Calculated properties

1. Zn$_{2}$GeSiAs$_{4}$ (I$\bar{4}$): r2SCAN meta-GGA total (electronic + ionic) dielectric constant 13.8